Calculated properties

| formula | symmetry | functional | result |
|---|---|---|---|
| Li2CeS3 | C2/m, no. 12 | r²SCAN shifted to the HSE06 gap | long-wavelength refractive index 2.52; electronic contribution to the dielectric constant 6.35; index of refraction at 589 nm 2.89; birefringence in the long-wavelength limit 0.115; refractive-index anisotropy at 589 nm 0.179; photon energy hν at the 1 per micron onset of direct absorption 2.45 eV |
| Li2Ti2CoIrGe2 | P-4m2 | r²SCAN shifted to the HSE06 gap | long-wavelength refractive index 4.12; electronic contribution to the dielectric constant 17.0; index of refraction at 589 nm 5.67; birefringence in the long-wavelength limit 0.033; refractive-index anisotropy at 589 nm 0.009; photon energy hν at the 1 per micron onset of direct absorption 2.05 eV |
| CsCrP2OS6 | C2, no. 5 | r²SCAN+rVV10 shifted to the HSE06 gap | long-wavelength refractive index 2.26; electronic contribution to the dielectric constant 5.12; index of refraction at 589 nm 2.46; birefringence in the long-wavelength limit 0.245; refractive-index anisotropy at 589 nm 0.500; photon energy hν at the 1 per micron onset of direct absorption 1.36 eV |
| NaAgMoO4 | Pnma | r²SCAN shifted to the HSE06 gap | long-wavelength refractive index 1.99; electronic contribution to the dielectric constant 3.94; index of refraction at 589 nm 2.04; birefringence in the long-wavelength limit 0.081; refractive-index anisotropy at 589 nm 0.100; Abbe value 25 |
| RbLaCo2Cl8 | R-3 | r²SCAN+U+rVV10 shifted to the HSE06 gap | long-wavelength refractive index 1.74; electronic contribution to the dielectric constant 3.03; index of refraction at 589 nm 1.77; birefringence in the long-wavelength limit 0.026; refractive-index anisotropy at 589 nm 0.032; Abbe value 36 |
| SrAgScSe3 | Pnma, no. 62 | r²SCAN shifted to the HSE06 gap | long-wavelength refractive index 2.67; electronic contribution to the dielectric constant 7.11; index of refraction at 589 nm 2.98; birefringence in the long-wavelength limit 0.068; refractive-index anisotropy at 589 nm 0.152; photon energy hν at the 1 per micron onset of direct absorption 2.20 eV |
| Bi2NiPtO6 | R3 | r²SCAN+U shifted to the HSE06 gap | long-wavelength refractive index 2.59; electronic contribution to the dielectric constant 6.73; index of refraction at 589 nm 2.76; birefringence in the long-wavelength limit 0.069; refractive-index anisotropy at 589 nm 0.098; photon energy hν at the 1 per micron onset of direct absorption 2.70 eV |
| V2SiO4 | Fd-3m, no. 227 | r²SCAN+U shifted to the HSE06 gap | long-wavelength refractive index 2.05; electronic contribution to the dielectric constant 4.21; index of refraction at 589 nm 2.13; Abbe value 17; photon energy hν at the 1 per micron onset of direct absorption 3.11 eV; calculated absorption onset energy minus bandgap 0.03 eV |
| In3UI2Cl6 | C2/m, no. 12 | r²SCAN+U shifted to the HSE06 gap | long-wavelength refractive index 2.36; electronic contribution to the dielectric constant 5.59; index of refraction at 589 nm 2.59; birefringence in the long-wavelength limit 0.481; refractive-index anisotropy at 589 nm 1.099; photon energy hν at the 1 per micron onset of direct absorption 0.63 eV |
| RbHg(HF2)F4 | P-1, no. 2 | r²SCAN shifted to the HSE06 gap | long-wavelength refractive index 1.69; electronic contribution to the dielectric constant 2.85; index of refraction at 589 nm 1.77; birefringence in the long-wavelength limit 0.414; refractive-index anisotropy at 589 nm 0.526; photon energy hν at the 1 per micron onset of direct absorption 2.90 eV |
| Na2Ba(SeO3)2 | P-1, no. 2 | r²SCAN shifted to the HSE06 gap | long-wavelength refractive index 1.72; electronic contribution to the dielectric constant 2.96; index of refraction at 589 nm 1.75; birefringence in the long-wavelength limit 0.132; refractive-index anisotropy at 589 nm 0.142; Abbe value 38 |
| molybdenum dioxide (MoO2) | R3m, no. 160 | r²SCAN+U+rVV10 shifted to the HSE06 gap | long-wavelength refractive index 3.06; electronic contribution to the dielectric constant 9.33; index of refraction at 589 nm 3.53; birefringence in the long-wavelength limit 1.139; refractive-index anisotropy at 589 nm 1.694; photon energy hν at the 1 per micron onset of direct absorption 2.23 eV |
| Zn2Fe3CrO8 | R-3m, no. 166 | r²SCAN+U shifted to the HSE06 gap | long-wavelength refractive index 2.13; electronic contribution to the dielectric constant 4.52; index of refraction at 589 nm 2.21; birefringence in the long-wavelength limit 0.011; refractive-index anisotropy at 589 nm 0.018; Abbe value 16 |
| BaNb2Xe5F22 | Fmmm | r²SCAN shifted to the HSE06 gap | long-wavelength refractive index 1.60; electronic contribution to the dielectric constant 2.57; index of refraction at 589 nm 1.62; birefringence in the long-wavelength limit 0.199; refractive-index anisotropy at 589 nm 0.215; Abbe value 39 |
| LiAuThTe3 | Cmcm | r²SCAN+rVV10 shifted to the HSE06 gap | long-wavelength refractive index 3.11; electronic contribution to the dielectric constant 9.70; index of refraction at 589 nm 3.97; birefringence in the long-wavelength limit 0.110; refractive-index anisotropy at 589 nm 0.687; photon energy hν at the 1 per micron onset of direct absorption 1.44 eV |
| ordered Ba1.5Ca0.5TiO4 | P-3m1, no. 164 | r²SCAN shifted to the HSE06 gap | long-wavelength refractive index 1.91; electronic contribution to the dielectric constant 3.66; index of refraction at 589 nm 1.95; birefringence in the long-wavelength limit 0.093; refractive-index anisotropy at 589 nm 0.099; Abbe value 36 |
| KBi2CuS4 | Cmc21, no. 36 | r²SCAN shifted to the HSE06 gap | long-wavelength refractive index 3.06; electronic contribution to the dielectric constant 9.36; index of refraction at 589 nm 3.59; birefringence in the long-wavelength limit 0.135; refractive-index anisotropy at 589 nm 0.244; photon energy hν at the 1 per micron onset of direct absorption 1.68 eV |
| K4Tb3TmSe8 | R-3m, no. 166 | r²SCAN+rVV10 shifted to the HSE06 gap | long-wavelength refractive index 2.29; electronic contribution to the dielectric constant 5.23; index of refraction at 589 nm 2.43; birefringence in the long-wavelength limit 0.126; refractive-index anisotropy at 589 nm 0.175; photon energy hν at the 1 per micron onset of direct absorption 3.47 eV |
| Sr8AuP5 | I-4, no. 82 | r²SCAN+rVV10 shifted to the HSE06 gap | long-wavelength refractive index 2.94; electronic contribution to the dielectric constant 8.62; index of refraction at 589 nm 3.75; birefringence in the long-wavelength limit 0.116; refractive-index anisotropy at 589 nm 0.383; photon energy hν at the 1 per micron onset of direct absorption 1.77 eV |
| BaAgPuO5 | C2/c, no. 15 | r²SCAN shifted to the HSE06 gap | long-wavelength refractive index 2.28; electronic contribution to the dielectric constant 5.20; index of refraction at 589 nm 2.63; birefringence in the long-wavelength limit 0.114; refractive-index anisotropy at 589 nm 0.369; photon energy hν at the 1 per micron onset of direct absorption 2.27 eV |
| Ba2WS5 | I4mm | r²SCAN+rVV10 shifted to the HSE06 gap | long-wavelength refractive index 2.67; electronic contribution to the dielectric constant 7.12; index of refraction at 589 nm 3.08; birefringence in the long-wavelength limit 0.227; refractive-index anisotropy at 589 nm 0.426; photon energy hν at the 1 per micron onset of direct absorption 1.63 eV |
| potassium nickel trichloride (KNiCl3) | P63cm, no. 185 | r²SCAN+U shifted to the HSE06 gap | long-wavelength refractive index 1.73; electronic contribution to the dielectric constant 3.01; index of refraction at 589 nm 1.76; birefringence in the long-wavelength limit 0.039; refractive-index anisotropy at 589 nm 0.043; Abbe value 35 |
| Cs2AgHCl6 | P42/mnm | r²SCAN+rVV10 shifted to the HSE06 gap | long-wavelength refractive index 2.07; electronic contribution to the dielectric constant 4.29; index of refraction at 589 nm 2.70; birefringence in the long-wavelength limit 0.108; refractive-index anisotropy at 589 nm 0.017; photon energy hν at the 1 per micron onset of direct absorption 2.17 eV |
| TbMo2SbO9 | C2/c, no. 15 | r²SCAN shifted to the HSE06 gap | long-wavelength refractive index 2.04; electronic contribution to the dielectric constant 4.16; index of refraction at 589 nm 2.10; birefringence in the long-wavelength limit 0.034; refractive-index anisotropy at 589 nm 0.039; Abbe value 24 |
| PbAsO2F | Cmcm, no. 63 | r²SCAN shifted to the HSE06 gap | long-wavelength refractive index 2.13; electronic contribution to the dielectric constant 4.52; index of refraction at 589 nm 2.20; birefringence in the long-wavelength limit 0.047; refractive-index anisotropy at 589 nm 0.083; Abbe value 21 |
| PdPtCl6 | C2/m, no. 12 | r²SCAN+rVV10 shifted to the HSE06 gap | long-wavelength refractive index 2.58; electronic contribution to the dielectric constant 6.65; index of refraction at 589 nm 3.11; birefringence in the long-wavelength limit 0.404; refractive-index anisotropy at 589 nm 0.878; photon energy hν at the 1 per micron onset of direct absorption 2.14 eV |
| Zn2GaAsO6 | C2/c | r²SCAN shifted to the HSE06 gap | long-wavelength refractive index 1.90; electronic contribution to the dielectric constant 3.63; index of refraction at 589 nm 1.94; birefringence in the long-wavelength limit 0.036; refractive-index anisotropy at 589 nm 0.035; Abbe value 37 |
| K4AgAuP2 | C2/m, no. 12 | r²SCAN+rVV10 shifted to the HSE06 gap | long-wavelength refractive index 2.58; electronic contribution to the dielectric constant 6.66; index of refraction at 589 nm 3.38; birefringence in the long-wavelength limit 0.612; refractive-index anisotropy at 589 nm 1.637; photon energy hν at the 1 per micron onset of direct absorption 2.05 eV |
| RbCo2SnCl8 | R-3, no. 148 | r²SCAN+U+rVV10 shifted to the HSE06 gap | long-wavelength refractive index 1.93; electronic contribution to the dielectric constant 3.74; index of refraction at 589 nm 2.08; birefringence in the long-wavelength limit 0.019; refractive-index anisotropy at 589 nm 0.028; photon energy hν at the 1 per micron onset of direct absorption 2.33 eV |
| NaRhF5 | C2/c | r²SCAN shifted to the HSE06 gap | long-wavelength refractive index 1.66; electronic contribution to the dielectric constant 2.77; index of refraction at 589 nm 1.73; birefringence in the long-wavelength limit 0.061; refractive-index anisotropy at 589 nm 0.063; photon energy hν at the 1 per micron onset of direct absorption 2.53 eV |
| CsRb2Hg2Br7 | I4/mmm, no. 139 | r²SCAN+rVV10 shifted to the HSE06 gap | long-wavelength refractive index 2.04; electronic contribution to the dielectric constant 4.14; index of refraction at 589 nm 2.32; birefringence in the long-wavelength limit 0.015; refractive-index anisotropy at 589 nm 0.115; photon energy hν at the 1 per micron onset of direct absorption 1.90 eV |
| KSbO(OH)4 | P-1, no. 2 | r²SCAN shifted to the HSE06 gap | long-wavelength refractive index 1.62; electronic contribution to the dielectric constant 2.64; index of refraction at 589 nm 1.64; birefringence in the long-wavelength limit 0.022; refractive-index anisotropy at 589 nm 0.023; Abbe value 57 |